Computed values

Ni4Rh5Cu (P4/mmm) by MACE-MPA-0 (machine-learned potential) -> elastic constant C44 129.6 GPa, ν_VRH 0.310, speed of sound (longitudinal, polycrystalline) 5.502 km/s, transverse sound velocity vt of the polycrystalline aggregate 2.886 km/s, ΘD (elastic) 410.1 K
carbon diselenide (P42/mnm) by HSE06+D3 -> mean atomic volume 35.4 Å^3/atom
α-YPS by rev-vdW-DF2 -> theoretical band gap 4.82 eV
Ba2HfS4 (Pbam) by PBEsol -> transverse sound velocity vt of the polycrystalline aggregate 2.279 km/s, ΘD (elastic) 253.5 K
Sr2MgNbO6 (C2/m), +3% biaxial strain in the (001) plane, other dimensions held by r2SCAN -> average DOS within approximately ±0.2 eV of the Fermi level 0.629 states/eV per atom, total energy per atom referenced to zero strain 20.39 meV atom⁻¹, average in-plane stress (tensile positive) 8.299 GPa
HfNbS2Te2 (P3m1) by SCAN (remark: doubtful: it includes the strain energy of another functional's geometry) -> formation energy from the elements -1.02 eV per atom
Hf5Cd3 (P4/mmm) by PBEsol -> average DOS within approximately ±0.2 eV of the Fermi level 0.723 states/eV per atom
RbNa2AgO2 (I4/mmm) by PBEsol -> mass density 4.169 g/cm3, mean NN distance 2.272 angstrom, a-axis length 4.724 angstrom, lattice parameter c 9.686 angstrom, average Rb-site bond length (14 nearest neighbors) 3.294 angstrom
Mg2Ga2O5 (P63/mmc) by PBEsol -> ΘD (elastic) 479.9 K
CdTe (P42/mnm), +3.38% shear strain between [001] and [110] by MVS -> electron effective mass m* 0.18 m0; vs measured: unstrained CdTe (F-43m): electron mass 0.11 m_e (298 K)
Hf4InGa (Cmmm), +1.2% uniaxial strain along [010] by r2SCAN -> maximum first-shell bond length around indium 2.978 angstrom, average transverse strain -0.492 %
germanium carbide (P3m1) by GFN1-xTB (tight binding) -> lowest Γ-point phonon frequency excluding acoustic modes (imaginary reported as negative) 87.41 cm-1
MnFe2Co4Ni2 (P3m1), on the lattice of MnFe2Co4Pd2 by r2SCAN -> theoretical band gap 0.00 eV
CeMnCuGe2 (I-4m2) by PBEsol -> mass density 7.816 g/cm3, mean NN distance 2.574 angstrom, a-axis length 4.064 angstrom, average Cu-site bond length (4 nearest neighbors) 2.434 angstrom
Mn4Ir2Co (R-3m) by r2SCAN -> formation energy from the elements -0.05 eV per atom
In2AlP2As (I4/mmm) by BEEF-vdW -> elastic constant C33 134.4 GPa, elastic constant C44 23.06 GPa, ν_VRH 0.299, speed of sound (longitudinal, polycrystalline) 4.644 km/s, transverse sound velocity vt of the polycrystalline aggregate 2.488 km/s, ΘD (elastic) 301.6 K